Simulation summary

HSE06-D3//r²SCAN+rVV10 gives AlEt3 adsorbed on bare Ge(100), with buckled dimers (p(2×2)) (coverage 0.78 per nm², reacted: split into AlC4H10 (on Ge) and C2H5 (on Ge), 1 Al-C bond opened) (remark: the same calculation in r2SCAN+rVV10 missed its lab check; counts from the monomer, though the vapour can be largely dimers; other products may be lower) an energy of reactive adsorption from the gas phase, negative for exothermic adsorption of -2.49 eV.
rev-vdW-DF2//r²SCAN+rVV10 gives ClF3 on the bare (111) surface of bixbyite In2O3 (coverage 0.56 per nm², reacted: split into F2Cl (on In and O) and F (on In), 1 Cl-F bond opened) (remark: not checked against measurements; other products may be lower) an energy of reactive adsorption from the gas phase, negative for exothermic adsorption of -3.54 eV.